Computed values

Y2Cu2Ga [C2/c], (010) surface, 8.1 Å film / PBEsol / electronic DOS in a window of about ±0.2 eV centered on the Fermi energy: 0.885 states/eV per atom
TaMo10 intermetallic [C2/m], (110) surface, 4.1 Å film / HSE06 / electronic DOS in a window of about ±0.2 eV centered on the Fermi energy: 0.565 states/eV per atom